Simulation summary

crystal	symmetry	system	functional	result
gallium(III) nitride (GaN)	-	pair made of Ga-site B and Ga-site Sc, charge +1, Cs symmetry, local vibrational mode: the 6th highest of 8, in a phonon gap	r2SCAN	fractional contribution of the defect's boron atom to the kinetic energy of the mode 0.26; proportion of the vibrational mode's kinetic energy carried by an N neighbour 1.53 Å away from the B of the defect (greater share of 2 such neighbours) 0.21; kinetic energy distribution (KED) fraction for the more weakly contributing of 2 N atoms located 1.53 Å from the defect B 0.21; mode kinetic energy fraction on N at 1.49 Å from the defect's B 0.10; fraction of the mode's kinetic energy on a nearby Sc atom 0.06; angle between the c axis and the displacement of the defect B atom 87 degrees
zinc-blende AlAs	F-43m	Si on Al's site next to Te on As's site, charge 0, C3v symmetry, local vibrational mode: the 2nd highest of 3, mostly of atoms other than the defect's Si, 2-fold degenerate, in a phonon gap	r2SCAN	proportion of the vibrational mode's kinetic energy carried by an Al neighbour 2.93 Å away from the Si of the defect (greater share of 2 such neighbours) 0.19; kinetic energy distribution (KED) fraction for the more weakly contributing of 2 Al atoms located 2.93 Å from the defect Si 0.17; mode kinetic energy fraction on Al at 2.94 Å from the defect's Si 0.16; squared amplitude of the normalised mass-weighted eigenvector on a nearby As atom (highest value among 3 such atoms) 0.06; modal KE fraction (nearby As, 2nd highest value of 3) 0.05; mode kinetic energy fraction on the 3rd-largest contributor of 3 nearby As atoms 0.05